Calculated properties

SevenNet-0+D3(BJ) (machine-learned potential) run on Na2PdCl6 [R-3], two-dimensional structure, 2L finished: cleavage energy = 0.29 J/m2
PET-OMat-S+D3(BJ) (machine-learned potential) run on ZrSSe [Pmn21], sheet, 5 layers finished: cleavage energy = 0.42 J/m2
rVV10 run on SnGeSTe [Pm], sheet, 1 layer finished: cleavage energy = 0.59 J/m2
SevenNet-l3i5+D3(BJ) (machine-learned potential) run on ZrS2 [R-3m], two-dimensional structure, 3L finished: cleavage energy = 0.40 J/m2
rVV10 run on alpha-ZrNCl, two-dimensional structure, 3L finished: cleavage energy = 0.28 J/m2
r²SCAN+rVV10 run on ZrNiBi [Cmcm], two-dimensional structure, 1 layer thick finished: cleavage energy = 0.53 J/m2
HSE06+D3 run on InGa5Te3Se3 [Cm], sheet, 2 layers finished: cleavage energy = 0.20 J/m2
HSE06+D3 run on CuC3NH4I [P-1], two-dimensional structure, 2L finished: cleavage energy = 0.20 J/m2